Formula; Space group; System; Method; Remark; Result
pristine Mo(110); -; "band of the bend of CH bonded to two C, Mo and Pt (mixed with the rock of CH3 bonded to C; bend of CH bonded to two C and three Mo; one mode per cell) at the reacting site after the step Pt(MeCp)Me3 → Pt(MeCp)Me2* + Me*, cell area 1.1 nm²"; r²SCAN+rVV10; "other bonds also changed, which the equation doesn't show; the product may have lower forms"; relative contribution of the named vibration to the band 39 %
pristine Ru(0001); -; "band of the skeletal bend at N bonded to two C and two Ru (mixed with the skeletal bend at Ru bonded to N and 9 Ru; the 3rd highest in wavenumber of 3 such; one mode per cell) at the reacting site before the step NMe2* → NMe* + CH3* (earlier: NMe2 is adsorbed alone), cell area 1.0 nm²"; r²SCAN+rVV10; such values missed their lab check in r2SCAN+rVV10; "harmonic normal-mode frequency 302 cm-1; vibrational wavenumber in the harmonic approximation with hydrogen exchanged for deuterium 277 cm-1"
exchange reaction Sn(CH3)Cl(g) + Al(CH3)3(g) → Sn(CH3)2(g) + Al(CH3)2Cl(g); -; -; PW6B95-D3(BJ)//ωB97X-D3(BJ); not checked against measurements; molar reaction enthalpy Δ_rH at T = 298 K -4.9 kJ/mol
Ni; Fm-3m; interstitial B at the 1/2⟨110⟩ edge dislocation, Burgers vector 1/2⟨110⟩, line along ⟨112⟩, glide plane (111), one defect per 8.7 Å of line; RPBE; -; "shortest interatomic distance to B in the bulk crystal 1.91 Å; Löwdin charge of B in the bulk -1.12 e; m_Hirshfeld(B) in the bulk 0.03 μ_B"
w-ZnO:Cd with Cd at 25% of cation sites; -; ε = +1% (biaxial), (0001) film, Zn36Cd12O48 SQS supercell, collective wurtzite-to-wurtzite inversion via the layered-hexagonal geometry; HSE06 on r²SCAN+rVV10 geometries; not checked against measurements; energy barrier to polarisation reversal, ΔE_b 217.2 meV per formula unit
amorphous ternary oxide containing indium and zinc in a mole ratio of 2 to 1; -; "O atom (bonded to 4 In; 3.63 Å from the defect) at interstitial H (charge +1; as a hydroxyl; nearest metals Zn at 2.4 Å, In at 2.6 Å, Zn at 2.8 Å, In at 2.9 Å and In at 2.9 Å)"; LAK on r²SCAN geometries; "such values missed their lab check; a learned potential made the glass"; ¹⁷O quadrupolar coupling constant C_Q -2.48 MHz
gas-phase dissociative electron attachment e⁻ + WCl5(NHtBu) → WCl5 + NHtBu⁻; -; -; r²SCAN-D4//ωB97X-D3(BJ); not checked against measurements; thermochemical reaction threshold ΔE(0 K) 1.61 eV
c-In2O3; -; selenium atom occupying an oxygen lattice site, N↑ − N↓ equivalent to 0 μB at q = +6 and 1 μB at q = +5; hybrid DFT (HSE06); "it has rearranged away from the named sites; one charge is never the lowest (negative U); an unsure charge correction; one vibration describes it poorly; such values missed their lab check"; "dimensionless Huang–Rhys coupling constant S for the defect relaxing in charge state +6 from its charge +5 geometry 44; effective harmonic phonon energy of the q = +6 potential energy curve in the +6/+5 configuration coordinate diagram 55 meV; effective harmonic phonon energy of the q = +5 potential energy curve in the +6/+5 configuration coordinate diagram 30 meV"
SiF4 adsorbed on Si0.5Ge0.5(100) terminated by OH at every dimer Si and H at every dimer Ge, on alternating sides of the row; -; molecularly adsorbed at 0.82 per nm²; r²SCAN+rVV10; one random arrangement of the alloy; "adsorption-induced deformation energy of the surface 0.02 eV; adsorbate deformation energy 0.11 eV; ΔE_int of the deformed adsorbate and slab -0.59 eV; E_c^nl contribution to E_ads -0.22 eV; change in vibrational zero-point energy (ZPE) due to adsorption 0.02 eV; harmonic wavenumber of the highest-frequency adsorbate mode 1027 cm-1"
Si–N bond cleavage by aqueous HF2⁻ in the silicon nitride cluster model Si(NH2)3-NH2; -; plus 6 explicit H2O, etchant conc. 1 M, proceeding associatively; B3LYP-D4/C-PCM; "this method missed its lab check; ωB97M-V's Si-N barriers are far below those from measured etch rates"; free energy difference at 25 °C between the two points that fix the ωB97M-V barrier (upper minus lower) 16.7 kJ/mol
second intermediate in the aqueous cleavage of the Si-O bond of Si(CH3)(OH)2-OSi(OH)3 (a cluster model of a low-k organosilicate) by HF with HCl; -; "3 further explicit waters, etchant at 1 mol/L, its parts already together, associative path; at this point: adduct"; ωB97M-V/SMD//B3LYP-D4; -; "WBI(Si–O_leaving) 0.35; partial charge on the central Si from IAO population analysis 1.85 e; IAO charge q(O) of the leaving atom -0.87 e; Wiberg bond index of the newly formed Si–F bond 0.54"
aqueous conversion of [CrO2(C3H3O4)(OH)(H2O)] (trigonal bipyramidal, singlet, ligand bound by 1 carboxyl O, protonated at carboxyl O) to [CrO3(C3H4O4)] (tetrahedral, singlet, ligand bound by 1 carboxyl O, protonated at carboxyl O ×2); -; "balanced by liquid water; ligand, in any protonation state: malonate"; ωB97M-V/SMD//B3LYP-D4 with 12 explicit outer waters and a learned potential's vibrations; "not checked against measurements; unsure by about 10 kJ/mol; a species may have a lower form"; standard Gibbs free energy change at 25 °C 19.0 kJ/mol
perovskite-type SrTiO3 in which calcium replaces 6 of the strontium atoms and hafnium replaces 6 of the titanium atoms in 8 formula units; -; one special quasirandom structure, stress-free geometry, space group P1, pseudocubic a ≤ b ≤ c, mechanically clamped single domain at 0 K; r²SCAN+rVV10 with PBEsol's Born charges and ε∞; "this method missed its lab check; the perovskite cell's tilts and polarity may come from its cation order; the cell is polar, so this may be a frozen ferroelectric's response; omits the quantum motion that keeps real SrTiO3 non-polar"; "mean static relative permittivity 36.0; static ε_r (E ∥ a) 45.6; b-axis static dielectric constant 36.1; static dielectric tensor component ε_cc 26.5"
clean RuAl(110) surface; -; ordered monolayer of the alkyne C6H10 (R-C≡CH → RCC* + ½ H2, R = butyl), 3.19 molecules/nm², 2 per cell; rev-vdW-DF2; "this kind of calculation missed its lab check; r2SCAN+rVV10's magnetism here may be an artefact; such changes were mostly too negative"; work-function modification Δϕ due to the coating -1.17 eV
(101) surface of α-cristobalite SiO2 with 4.9 Q³ silanols/nm²; -; "band of the umbrella of CH3 bonded to C (mixed with the wag of CH2 bonded to C and N; 3 modes per cell) at the reacting site after the step O-SiMe3* + SiH2(NEt2)2 → O-SiH2(NEt2)* + SiMe3(NEt2) (earlier: SiMe3(NMe2) binds at O-H and loses NMe2 as HNMe2), cell area 1.6 nm²"; r²SCAN+rVV10; "not checked against measurements; the product may have lower forms"; IR intensity per cell from the dynamic dipole normal to the surface 21 km/mol
(0001) GaN capped with Al2SiO5; -; "N atom (bonded to 1 Si at 1.89 Å and 3 Ga at 1.95 to 1.98 Å; bonded to the added Si; 1.6 Å into the GaN from the interface at the Ga face (0001) of GaN) at a Ga dangling bond (backed by three N) with Si in place of the Ga (charge 0; 0.7 Å into the GaN from the interface at the Ga face (0001) of GaN) in a stack"; PBEsol ΔSCF on HSE06 geometries; "atoms' shifts narrowly missed their lab check; one small model of the interface"; "E_B(N 1s) − ⟨E_B⟩(N 1s inside defect-free GaN) 0.21 eV; ΔE_init(N 1s) relative to the mean binding energy inside defect-free GaN 0.22 eV; core-hole screening term in the nitrogen 1s photoemission shift from the mean line inside the GaN before the defect is introduced -0.01 eV"
barium- and niobium-codoped HfO2, space group Pbcn (No. 60), cation-site fractions 6.25% Ba and 12.5% Nb; -; stress-free, Hf26Nb4Ba2O64 SQS supercell, one configuration; r²SCAN+rVV10; -; "effective coordination number of oxygen 2.7; average bond length of O 2.070 Å"
Ga1 N1; -; complex of a boron atom occupying a gallium lattice site and a manganese atom occupying a gallium lattice site, charge 0, C1 symmetry, local vibrational mode: the 5th highest of 9, mostly of atoms other than the defect's B, in a phonon gap; DFT (r2SCAN); its lab check passed, but had no case like this; "mode frequency (harmonic) 502 cm-1; vibrational frequency in the harmonic approximation with a nearby nitrogen-14 atom replaced by nitrogen-15 495 cm-1"
bare monoclinic HfO2(001); -; Cl atom (bonded to O of the surface) of reacted Cl2 (split into Cl (on Hf) and Cl (on O)), coverage 0.95 per nm²; PBEsol ΔSCF on r²SCAN+rVV10 geometries; "its lab check passed, but had no case like this; the surface is metastable, as it has a lower form; other products may be lower; less sure, as electrons probably drifted into a level that the hole pulls down"; Cl 2p3/2 core ionization energy (relative to the vacuum level of the surface with no adsorbate, calibrated using one experimental peak) 206.41 eV
clean AlN(10-10); -; "B atom (in B2H6; bonded to 4 H, and to Al of the surface) of reacted B2H6 (rearranged), surface concentration Γ = 1.08 nm⁻²"; PBEsol ΔSCF on r²SCAN+rVV10 geometries; "not checked against measurements; other products may be lower"; B 1s CLS vs. the B site with 4 H and one B as bonded neighbors in gas-phase B2H6 -2.47 eV
ZnF2(110) with one added ZnF2 unit; -; ligand transfer F* + SiCl4 → Cl* + SiFCl3, which hands Cl to the added Zn atom (originally bonded to 5 F), 1.65 nm² cell; rev-vdW-DF2//r²SCAN+rVV10; "r2SCAN+rVV10 missed its lab check on barriers; a barrierless path may exist; the product has a lower form"; largest cumulative energy rise from any state to a later one on the reaction and desorption pathway 0.59 eV
the aqueous cleavage of the Ge-O bond of Ge(OGeH3)(OH)2-OGeH3 (a cluster model of GeO2) by HF2⁻; -; 3 further explicit waters, etchant at 1 mol/L, associative path; LC-ωPBE-D3(BJ)/SMD//B3LYP-D4; this method missed its lab check; "Gibbs energy change ΔG for forming the prereaction complex from the separated reactants at 25 °C 22.5 kJ/mol; G(TS1) − G(separated reactants) for Ge–F formation at 25 °C 39.4 kJ/mol; Gibbs energy change from the separated reactants to the first intermediate (adduct) at 25 °C 17.8 kJ/mol; Gibbs free energy change from the isolated reactants to the second transition state (hydrogen transfer) at 25 °C 33.6 kJ/mol; relative free energy at 25 °C of the adduct formed as the second intermediate, with the sum of the isolated reactants set to zero 22.0 kJ/mol; Gibbs free energy of TS3 (Ge-O bond cleavage) relative to the separated reactants at 25 °C 37.9 kJ/mol"
second TS in the neutral hydrolysis of the Si-N linkage of the SiF3-NHSi(NH2)3 silicon nitride cluster in water; -; "3 further explicit waters, in pure water, associative path; at this point: H transfer"; B3LYP-D4/C-PCM; -; "Si–N_LG distance (LG: leaving group) 1.727 Å; magnitude of the unstable-mode frequency 568 cm-1"
the reaction Ir(Me-amd)(CO)2* → Ir(CO)2* + Me-amd* on Ir(111) precovered with 6.2 CH3 per nm²; -; 1.61 nm² cell, Me-amd: N,N'-dimethylacetamidinate; harmonic transition-state theory on RPBE//rev-vdW-DF2; "a lower path may have been missed; the saddle is mainly another motion than the bond's breaking; may be too fast, as any rise to the separated fragments isn't counted; the reactant is unbound in this method, so this means little"; "decadic logarithm of the forward rate coefficient in s⁻¹ at 200 °C -9.1; decadic logarithm of the forward rate coefficient in s⁻¹ at 300 °C -5.5; decadic logarithm of the forward rate coefficient in s⁻¹ at 400 °C -3.0"